First-principles data

LDA predicts that trigonal AlGa2In3Sb6 (space group P31m) has a volume of 31 Å³/atom.
HSE12s gives the tetragonal Cu4HfY(110) surface (space group P4/mmm) (9.4 Å slab) (remark: doubtful: it includes the strain energy of another functional's geometry) a surface energy of 1.3 J/m2.
SevenNet-0 (machine-learned potential) predicts that the (11-20) surface of AuSb (space group R-3m) (4.1 Å film) has a surface energy of 0.3 J/m2.
r2SCAN gives Ge substituting for Ga in Zr6GaBi (space group Pm-3) (1 in 4) a substitution energy of -0.2 eV.
r2SCAN+SOC predicts that the orthorhombic AsB5P2Sb2(010) surface (space group Imm2) (6.8 Å slab) (remark: doubtful: it includes the strain energy of another functional's geometry) has a surface energy of 1.4 J/m2.
PET-OMat-S+D3(BJ) (machine-learned potential) predicts that K2AlGaSe4 (space group C2) has a transverse speed of sound in a polycrystal of 1.768 km/s and an elastic Debye temperature of 191.0 K.
r2SCAN gives Mn substituting for Cr in CrPt6In (space group P4/mmm) (1 in 4) a density of states within about 0.4 eV of the Fermi level of 0.825 states/eV per atom, a spin polarisation near the Fermi level of 32.05 %, a net spin moment of the cell of 13.39 μB and a largest spin moment on one atom of 4.179 μB.
PBEsol gives the monoclinic AsMnSe(001) surface (space group P21/c) (5.3 Å slab) a density of states within about 0.2 eV of the Fermi level of 0.606 states/eV per atom, a spin polarisation near the Fermi level of 4.63 % and a largest spin moment on one atom of 2.038 μB.
r2SCAN gives the orthorhombic OSiTi3(110) surface (space group Cmcm) (6.0 Å slab) a mean distance to the nearest neighbour of 2.120 Å, a distance between the film's outermost nuclei of 5.007 Å and a shortest distance between two atoms of 1.980 Å.
HSE06 predicts that tetragonal BaO6Ru2Sr (space group I-42m) has a net moment of 0.4 μB/atom.
PBEsol gives a Ti-for-vanadium substitution (Ti_V) in rhombohedral CNVZr (space group R-3m) (1 of 8 replaced) a density of states within about 0.4 eV of the Fermi level of 0.422 states/eV per atom.
HSE06 predicts that monoclinic Si5Sn7 (space group Pm) has a calculated widest gap near the Fermi level of 0.577 eV and a calculated gap between filled and empty levels of 0.577 eV.
HSE06 predicts that a neutral Au interstitial in Ca2AuZn4Si3 (space group P-4m2) (30-atom cell) has a density of states within about 0.4 eV of the Fermi level of 0.180 states/eV per atom.
PBEsol gives cubic AsMgPt (space group F-43m) a lowest optical phonon at the zone centre (negative if imaginary) of 119.2 cm⁻¹.
r2SCAN+D3(BJ) gives Ge substituting for Ga in Mg2PtGaO6 (space group R3) (1 in 4) a density of states within about 0.4 eV of the Fermi level of 0.388 states/eV per atom.
r2SCAN+SOC predicts that a neutral vacant In site (Vac_In) (4-fold site) in tetragonal In5MgSe8 (space group I-4m2) (cell size N_atoms = 28) has a density of states within about 0.4 eV of the Fermi level of 0.497 states/eV per atom.
r2SCAN predicts that a neutral vacant Mo site (Vac_Mo) (next to 2 Ti) in tetragonal Ge2Mo5Ti (space group P-4m2) (cell size N_atoms = 32) has a density of states within about 0.4 eV of the Fermi level of 0.513 states/eV per atom.
r2SCAN predicts that a Tl-for-K substitution (Tl_K) in tetragonal CuKO (space group I4/mmm) (1 of 12 replaced) has a lattice constant a of 9.220 Å, a lattice constant c of 5.514 Å, a mean distance from the doped site to its 4 nearest neighbours of 2.800 Å and a change in volume per atom of -0.417 %.
SOGGA gives the cubic Br6Cs2Ta(110) surface (space group Fm-3m) (7.5 Å slab) a calculated band gap of 0.0 eV.
r2SCAN gives the rhombohedral As2In5P3(11-20) surface (space group R-3m) (3.9 Å slab) a surface energy of 0.5 J/m2.
vdW-DF3-opt2 predicts that a slab cut parallel to the (001) plane of Au3Cu2 (thickness ≈ 13 Å, indexed as {111} in the underlying tetragonal cell, Ag substituted for the outermost Au) has a work function of 4.5 eV.
HSE12s gives the orthorhombic NiTi3(001) surface (space group Cmcm) (4.1 Å slab) a work function of 3.9 eV.
BEEF-vdW gives monoclinic BiSSbSe2 (space group Pm) an energy of formation of -0.3 eV/atom.
AM05 predicts that rhombohedral AlGa3InN5 (space group R3m) has a calculated widest gap near the Fermi level of 0.999 eV and a calculated gap between filled and empty levels of 0.999 eV.
PBEsol predicts that the triclinic HgS2Sn(001) surface (space group P-1) (9.2 Å slab) has an ionization energy of 5.9 eV.
HSE06 predicts that Au substituting for Ag (site 1 of 2) in Ag2CuAsS4 (space group I-4) (1 in 8) has a calculated gap between filled and empty levels of 1.404 eV.
r2SCAN gives monoclinic B2MoNi (space group P21/m) a volume of 9 Å³/atom.
r2SCAN gives the tetragonal Ag4Au5Zn(110) surface (space group P4/mmm) (8.1 Å slab) a mean distance to the nearest neighbour of 2.791 Å, a distance between the film's outermost nuclei of 6.736 Å and a shortest distance between two atoms of 2.619 Å.
r2SCAN+D3(BJ) gives a 2D sheet of orthorhombic aluminum chloride oxide (AlOCl) (space group Pca21) (1L) an electron affinity of 3.4 eV.
PBEsol predicts that a neutral vacant Li site (Vac_Li) (12-fold site) in orthorhombic AuLi7N2 (space group Cmmm) (pure-element reservoirs, 40-atom supercell) has a defect formation energy of 2.9 eV.
vdW-DF3-opt2 predicts that the (10-10) surface of MoPd2Au2 (space group P-3m1) (9.7 Å film) has a density of states within about 0.2 eV of the Fermi level of 0.670 states/eV per atom.
MS-PBEl predicts that a neutral native Ga interstitial (Ga_i) in tetragonal AuGa2Se4 (space group P-42m) (cell size N_atoms = 28) has a density of states within about 0.4 eV of the Fermi level of 0.239 states/eV per atom.